Simulation summary

| Crystal | Space group | Functional | Result |
|---|---|---|---|
| Al1 Ga1 In1 P3 | P3m1, no. 156 | DFT (r2SCAN) | lattice constant a 3.961 Å; lattice constant c 9.751 Å; density 3.816 g/cm³; mean distance to the nearest neighbour 2.390 Å; shortest distance from In to its first shell of neighbours 2.490 Å; longest distance from In to its first shell of neighbours 2.547 Å |
| Sc2AlN3 | Immm | DFT (PBEsol) | lowest optical phonon at the zone centre (negative if imaginary) 125.0 cm⁻¹ |